Calculated properties

crystal	space group	method	remark	enthalpy of formation [eV per atom]
TiNb3B4	Pmm2	r2SCAN+D3(BJ)-ATM	doubtful: it includes the strain energy of another functional's geometry	-0.9
TiCrN	P4/nmm	RPA@PBEsol	doubtful: it includes the strain energy of another functional's geometry	-1.1
BaSnTi2O6	Cm	r²SCAN	-	-3.0
LiVNO	Pmmn	RPA@r2SCAN	doubtful: it includes the strain energy of another functional's geometry	-1.7
CaMg5GaSn	C2/c	r²SCAN	-	-0.2
CoPtIr2Si4	Pm	r2SCAN+rVV10	doubtful: it includes the strain energy of another functional's geometry	-0.7
GaAs5	Cc	r2SCAN+D3(BJ)	-	0.0
CeCuCd	P-62m	MACE-MPA-0 (machine-learned potential)	doubtful: it relaxed to a cell whose proportions differ from the given one's by over 8%	-0.2
MgCa	Pm-3m	MACE-MPA-0 (machine-learned potential)	-	-0.1
Hf2In2C	R-3m	RPA@r2SCAN	-	-0.6
YbGa2P2	P-3m1	mBEEF	-	-0.5
Y2CrTeO8	Cmmm	r²SCAN	-	-2.5
TiCrAs2	Pmc21	GGA-PBEsol	-	-0.5
Au3AsSe4	P-43m	GGA-PBEsol	-	0.1
TiPtTe4	P2/m	vdW-DF-C09	doubtful: it includes the strain energy of another functional's geometry	-0.4
HfTaAl	P6_3/mmc	GGA-PBEsol	-	-0.2